{"compound": "GaSb", "system": "substitutional Te impurity at the Sb site, charge +1, atom: Sb with 4 Ga at 2.64 to 2.67 Å, 4.3 Å from the defect", "method": "r2SCAN ΔSCF", "remark": "such values missed their lab check, which had only other elements; one k-point can split like atoms by about 0.3 eV", "ΔE_B(Sb 3d) relative to the perfect crystal [eV]": 0.22, "initial-state component of the antimony 3d XPS chemical shift, referenced to the defect-free host [eV]": 0.22, "final-state contribution to the Sb 3d core-level shift relative to the perfect crystal [eV]": 0.00}